* a regular Hf-O bond near the interface of orthorhombic Hf0.5Zr0.5O2(100) on amorphous SiO2, 0.2 Å into the orthorhombic Hf0.5Zr0.5O2 from interface 1, total charge 0, reaction: among the atoms of Hf-O + HF, a step that breaks Zr-O, Hf-O, Hf-O, Hf-O, Si-O and F-H and forms Zr-O, Hf-O, Hf-O, Si-F and O-H: r²SCAN (remark: one path at one site in one model; a more direct path may be much lower; an end point may not be fully relaxed; the path dips below its end; not checked against measurements) activation energy for the reverse reaction, E<sub>a</sub>,r 1.54 eV
* one-layer WSe<sub>2</sub>, etch step O3(g) → O (on 1 Se) + O2 (near the surface, with no covalent bond to it) (O3 breaking its O-O bond), 1.51 nm² cell: RPBE//r2SCAN+rVV10 (remark: not checked against measurements; a spin crossing wasn't calculated; its electronic state is in doubt) backward reaction barrier 1.55 eV
* pristine In<sub>0.5</sub>Ga<sub>0.5</sub>As(110), etch step *GaBr + HBr(g) → *GaBr-Br + H (on 1 As), where Br is shared with Ga (HBr splitting its H-Br bond; once the site has reacted with 1 HBr), 1.46 nm² cell: HSE06-D3(BJ)//r2SCAN+rVV10 (remark: not checked against measurements; a barrierless path may exist; a higher saddle may lie on the way; the alloy is an ordered stand-in; the molecule first splits at other atoms; the saddle covers only a later part of the step; the saddle covers only part of the step) ΔE‡_rev 0.07 eV
* threefold-coordinated Si atom with one dangling bond and three Si neighbours, near the interface between Al<sub>2</sub>O<sub>3</sub> and Si(001), 0.5 Å into the Si from interface 2, the lower (001) face of Si against Al2O3, total charge +1, reaction: Si-H → bare Si + H in a nearby bond: r²SCAN (remark: one path at one site in one model; the same calculation in HSE06 missed its lab check) activation energy for the reverse reaction, E<sub>a</sub>,r 0.65 eV
* O vacancy in the vicinity of the a-SiO<sub>2</sub>/a-HfO<sub>2</sub> interface (model no. 2), 1.2 Å into the amorphous SiO2 from interface 1, total charge 0, reaction: Si-Si + HF → Si-F + H-Si: RPBE (remark: one path at one site in one model; an end point may not be fully relaxed; may include a change elsewhere in the stack; the products have a lower arrangement; not checked against measurements) activation energy for the reverse reaction, E<sub>a</sub>,r 1.63 eV
* hydroxylated ZrO<sub>2</sub>(-111) (monoclinic) with 2.3 terminal OH, 2.3 bridging OH and 2.3 H<sub>2</sub>O per square nanometre, reaction O-H* + Hf(NEtMe)4 → O-Hf(NEtMe)3* + HNEtMe (first ligand exchange), 1.33 nm² cell: rev-vdW-DF2//r2SCAN+rVV10 (remark: r2SCAN+rVV10 missed its lab check on barriers; a higher saddle may lie on the way; the saddle covers only a later part of the step; the saddle covers only part of the step) reverse barrier from the adsorbed products 0.59 eV
* (NH<sub>2</sub> + H)/GaN(10-10) (1 NH<sub>2</sub> per top Ga site, 1 H per top N site), etch step *Ga + *NH2 + HF(g) → *Ga-F + NH3(g) (HF turning NH2 into NH3; once the site has reacted with 1 HF), 0.99 nm² cell: r2SCAN+rVV10 (remark: not checked against measurements; a barrierless path may exist; a higher saddle may lie on the way; a lower path may exist; the saddle covers only a later part of the step; the saddle covers only part of the step; the saddle may be that of another motion) reverse barrier from the adsorbed products 1.41 eV
* OH-terminated α-cristobalite SiO<sub>2</sub>(101) with 4.9 OH nm⁻² as single silanols, reaction Ga-O-H* + SiH(NMe2)3 → Ga-O-SiH(NMe2)2* + HNMe2 (next cycle's ligand exchange; following O-H* + GaMe3 → O-GaMe2* + CH4 and then O-GaMe2* + H2O → O-GaMe(OH)* + CH4 and then O-GaMe(OH)* + H2O → O-Ga(OH)2* + CH4; the grafted Ga is bonded to one O and one OH of the surface), 1.63 nm² cell: rev-vdW-DF2//r2SCAN+rVV10 (remark: r2SCAN+rVV10 missed its lab check on barriers; a barrierless path may exist; a higher saddle may lie on the way; a lower path may exist; the by-product is still bonded; the starting surface has a lower form) reverse barrier from the adsorbed products 0.50 eV
* O vacancy near the interface of amorphous SiO<sub>2</sub> on monolayer MoS<sub>2</sub>, 3.2 Å into the amorphous SiO2 from interface 1, total charge +1, reaction: Si-H-Si → Si-Si + H on a nearby anion: r2SCAN+rVV10 (remark: one path at one site in one model; the products have a lower arrangement; not checked against measurements) activation energy for the reverse reaction, E<sub>a</sub>,r 1.71 eV, total-energy change from initial to final state 0.50 eV
* LaF<sub>3</sub>(0001) surface, ligand transfer F* + B(CH3)3 → CH3* + BF(CH3)2, which hands CH3 to a top La atom (originally bonded to 9 F), 1.33 nm² cell: HSE06-D3(BJ)//r2SCAN+rVV10 (remark: r2SCAN+rVV10 missed its lab check on barriers; a higher saddle may lie on the way; a lower path may exist; the barrier may be largely the molecule's release from another site; the saddle covers only a later part of the step; the saddle covers only part of the step) reverse barrier from the adsorbed products 0.38 eV
* Ge(111), with one H on each top Ge atom, etch step (*Ge)GeF3 + HF(g) → *GeH + GeF4(g) (HF breaking the last Ge-Ge back bond; once the site has reacted with 2 HF), 1.25 nm² cell: HSE06-D3(BJ)//r2SCAN+rVV10 (remark: r2SCAN+rVV10 missed its lab check on barriers; a barrierless path may exist; may include the relief of strain in an etched pit; other bonds change too) reverse barrier from the adsorbed products 0.83 eV
* a Ge dangling bond (backed by two Ge and one Si) near the interface of SiO2 on relaxed Si0.25Ge0.75(001), 0.5 Å into the Si0.25Ge0.75 from interface 2, total charge -1, reaction: Ge-H + H in a bond of the channel → bare Ge + H2: HISS (remark: one path at one site in one model; the bonds that change differ from those named; the products have a lower arrangement; the same calculation in HSE06 missed its lab check) activation energy for the reverse reaction, E<sub>a</sub>,r 0.45 eV, total-energy change from initial to final state 0.86 eV
* (111)-oriented β-PbF<sub>2</sub> surface, ligand transfer F* + SiHCl(CH3)2 → Cl* + SiHF(CH3)2, which hands Cl to a top Pb atom (originally bonded to 7 F), 1.35 nm² cell: rev-vdW-DF2//r2SCAN+rVV10 (remark: r2SCAN+rVV10 missed its lab check on barriers; may include a rearrangement of the surface) reverse barrier from the adsorbed products 0.97 eV
* a Si dangling bond (backed by one Ge, one O and one Si) near the interface of HfO2/SiO2 on Si0.5Ge0.5(001) strained to Si, 0.4 Å into the Si0.5Ge0.5 from interface 4, the lower (001) face of Si0.5Ge0.5 against SiO2, total charge 0, reaction: Si-H + H2O → Si-OH + H2: RPBE (remark: one path at one site in one model; the products have a lower arrangement; not checked against measurements) activation energy for the reverse reaction, E<sub>a</sub>,r 1.30 eV, total-energy change from initial to final state 0.93 eV
* O vacancy near the SiO<sub>2</sub>/Si<sub>0.5</sub>Ge<sub>0.5</sub>(001) interface, Si<sub>0.5</sub>Ge<sub>0.5</sub> coherently strained to Si, 2.0 Å into the amorphous SiO2 from interface 1, total charge 0, reaction: Si-Si + HF → Si-F + H-Si: HSE06 (remark: one path at one site in one model; an end point may not be fully relaxed; more than one step, with one saddle converged; the path dips below its end; the products have a lower arrangement; not checked against measurements) activation energy for the reverse reaction, E<sub>a</sub>,r 1.69 eV
* silicon dangling bond back-bonded to three oxygen atoms near the interface of SiO<sub>2</sub> with Si(001), 3.1 Å into the amorphous SiO2 from interface 1, total charge 0, reaction: Si• + NH3 → Si-NH2 + H: HSE06 (remark: one path at one site in one model; the bonds that change differ from those named; the products have a lower arrangement; not checked against measurements) activation energy for the reverse reaction, E<sub>a</sub>,r 0.34 eV
* Ir(111), with a quarter layer of O in fcc hollows (2×2), reaction RuCp2 → Ru(C5H5)* + C5H5* (dissociative adsorption), 1.02 nm² cell: rev-vdW-DF2//r2SCAN+rVV10 (remark: r2SCAN+rVV10 missed its lab check on barriers; a lower path may exist; the saddle covers only part of the step) ΔE‡_rev, largest rise from a minimum to a saddle 0.57 eV
* an N dangling bond (backed by two Si) near the interface of Si3N4 on Si(001), 3.0 Å into the amorphous Si3N4 from interface 1, total charge 0, reaction: N-H + H′2 → N-H′ + HH′: HSE06 (remark: one path at one site in one model; the products have a lower arrangement; not checked against measurements) activation energy for the reverse reaction, E<sub>a</sub>,r 1.63 eV, total-energy change from initial to final state 0.41 eV
* amorphous Si<sub>3</sub>N<sub>4</sub> with NH<sub>2</sub> and NH surface densities of 4.3 and 4.3 nm⁻², etch step (*N)3Si(NH2) + HF(g) → (*N)2SiF(NH2) + *NH (HF breaking the Si-N back bond), at the Si that starts bonded to N at 1.73, N at 1.73, N at 1.79 and N at 1.79 Å, whose 1.79 Å bond breaks, 1.16 nm² cell: rev-vdW-DF2//r2SCAN+rVV10 (remark: r2SCAN+rVV10 missed its lab check on barriers; a higher saddle may lie on the way; its edge-sharing tetrahedra may be unusually reactive; one patch of a glass that a learned potential made; one site of one small amorphous model; the product has a lower form; the surface is metastable, as it has a lower form) ΔE‡_rev 1.49 eV
* bare InAs(110), etch step *InBr + Br2(g) → *InBr-Br + Br (on 1 As), where Br is shared with In (Br2 splitting its Br-Br bond; once the site has reacted with 1 Br2), 1.57 nm² cell: HSE06-D3(BJ)//r2SCAN+rVV10 (remark: not checked against measurements; a barrierless path may exist; a higher saddle may lie on the way; a lower path may exist; other bonds change too; the product isn't quite the equation's; the saddle covers only a later part of the step; the saddle covers only part of the step) backward reaction barrier 0.03 eV
* oxygen vacancy near the Al<sub>2</sub>O<sub>3</sub>/Ge(001) interface, 0.4 Å into the amorphous Al2O3 from interface 1, the upper (001) face of Ge against Al2O3, total charge +1, reaction: H in the O vacancy → the vacancy + H on a nearby anion: r²SCAN (remark: one path at one site in one model; an end point may not be fully relaxed; may include a change elsewhere in the stack; the products have a lower arrangement; HSE06 and r2SCAN have different tops; not checked against measurements) activation energy for the reverse reaction, E<sub>a</sub>,r 1.27 eV
* H-Si(110) surface with each top Si atom singly terminated, etch step (*Si)SiF3 + HCl(g) → *SiH + SiClF3(g) (HCl breaking the last Si-Si back bond; once the site has reacted with 2 HF), 1.25 nm² cell: rev-vdW-DF2//r2SCAN+rVV10 (remark: r2SCAN+rVV10 missed its lab check on barriers; a lower path may exist; may include the relief of strain in an etched pit) reverse barrier from the adsorbed products 4.56 eV
* As dangling-bond defect (two As–Ga back bonds, one As–Al) in the interfacial region of Al<sub>2</sub>O<sub>3</sub> on As-terminated GaAs(001), 1.0 Å into the GaAs from interface 2, the lower As-terminated (001) face of GaAs against Al2O3, total charge +1, reaction: among the atoms of As-H, a step that breaks As-H and forms As-H and As-As: HISS (remark: one path at one site in one model; a more direct path may be much lower; the atom ends bonded to another, not bare; not checked against measurements) activation energy for the reverse reaction, E<sub>a</sub>,r 1.69 eV
* (NH<sub>2</sub> + H)/AlN(10-10) (1 NH<sub>2</sub> per top Al site, 1 H per top N site), etch step *Al + *NH2 + HF(g) + NH3(g) → *Al-F + NH3(g) + NH3(g) (HF turning NH2 into NH3, with NH3 as the proton's relay), 0.93 nm² cell: RPBE//r2SCAN+rVV10 (remark: not checked against measurements; a barrierless path may exist; a higher saddle may lie on the way; the saddle covers only a later part of the step; the saddle covers only part of the step) reverse barrier from the adsorbed products 0.32 eV
* a C dangling bond (backed by three Si, a C adatom over a second-layer C) near the interface of SiO2 on the polar faces of 4H-SiC, 0.5 Å into the amorphous SiO2 from interface 1, the Si face, (0001), of 4H-SiC against SiO2, total charge 0, reaction: C• + HF → C-F + H: HSE06 (remark: one path at one site in one model; a route with other bond changes is lower; the released atom ends up bonded, not free; an end point may not be fully relaxed; the climb out of an intermediate well exceeds this barrier; more than one step, with one saddle converged; not checked against measurements) activation energy for the reverse reaction, E<sub>a</sub>,r 1.99 eV
* oxygen vacancy (V_O) close to the interface between amorphous Al<sub>2</sub>O<sub>3</sub> and amorphous SiO<sub>2</sub>, 0.5 Å into the amorphous SiO2 from interface 1, total charge +2, reaction: H in the O vacancy + H on a nearby anion → the vacancy + H2: HISS (remark: one path at one site in one model; an end point may not be fully relaxed; the products have a lower arrangement; not checked against measurements) activation energy for the reverse reaction, E<sub>a</sub>,r 0.30 eV, total-energy change from initial to final state 1.26 eV
* hydroxylated tetragonal SrTiO<sub>3</sub>(001), SrO-terminated, with 3.3 OH bridging two Sr and 3.3 lattice OH per nm², etch step *Ti + *OH + HF(g) + NH3(g) → *Ti-F + H2O(g) + NH3(g) (HF turning OH into H2O, with NH3 as the proton's relay, with its F going to Ti), 1.21 nm² cell: rev-vdW-DF2//r2SCAN+rVV10 (remark: not checked against measurements; a higher saddle may lie on the way; the saddle covers only a later part of the step; the saddle covers only part of the step; the surface is metastable, as it has a lower form) reverse barrier from the adsorbed products 0.08 eV
* In dangling-bond defect (two In–As back bonds, one In–O) in the interfacial region of Al<sub>2</sub>O<sub>3</sub> on In-terminated InAs(001), 0.7 Å into the InAs from interface 2, the lower cation-terminated (001) face of InAs against Al2O3, total charge 0, reaction: In• + H2O → In-OH + H: r2SCAN+rVV10 (remark: one path at one site in one model; the released atom ends up bonded, not free; the products have a lower arrangement; not checked against measurements) activation energy for the reverse reaction, E<sub>a</sub>,r 0.07 eV
* otherwise clean Al<sub>0.25</sub>Ga<sub>0.75</sub>N(10-10) surface, reaction Mg(C5H5)2(g) + NH2* → NH(MgC5H5)* + C5H6(g) (exchange with a surface group; the two bonds swap partners) at a surface Ga atom, a neighbouring N bears H, 1.29 nm² cell: ωB97M-V//r2SCAN+rVV10 (remark: not checked against measurements; a higher saddle may lie on the way; crowded by its periodic images; one random arrangement of the alloy; the saddle covers only a later part of the step; the saddle covers only part of the step) reverse barrier from the adsorbed products 0.78 eV
* clean GaP(110) surface, etch step *GaF + HF(g) → *GaF-F + H (on 1 P) (HF splitting its H-F bond; once the site has reacted with 1 HF), 1.25 nm² cell: r2SCAN+rVV10 (remark: not checked against measurements; other bonds change too; the product isn't quite the equation's) backward reaction barrier 1.37 eV
* clean anatase TiO<sub>2</sub>(001), etch step CF4(g) → CF3 (on 1 O and 1 Ti) + F (on 1 Ti), with the surface's Ti-O parted (CF4 breaking its C-F bond), 1.28 nm² cell: rev-vdW-DF2//r2SCAN+rVV10 (remark: not checked against measurements; a higher saddle may lie on the way; the saddle covers only a later part of the step; the saddle covers only part of the step; the surface is metastable, as it has a lower form) backward reaction barrier 3.77 eV
* Si<sub>0.5</sub>Ge<sub>0.5</sub>(100)(2×1) with one Cl per dimer atom, etch step (*Si)GeCl3 + Cl(g) → *Si• + GeCl4(g) (Cl• breaking the last Ge-Si back bond, from the Ge side; once the site has reacted with 2 Cl2), at a site where one Ge atom starts bonded to Cl at 2.17, Cl at 2.17, Cl at 2.17, Si at 2.52 Å, 1.22 nm² cell: HSE06-D3(BJ)//r2SCAN+rVV10 (remark: this method missed its lab check on barriers; includes the strain of a crowded layer; its electronic state is in doubt; one random arrangement of the alloy; semilocal DFT tends to lower or remove radicals' barriers) reverse barrier from the adsorbed products 3.74 eV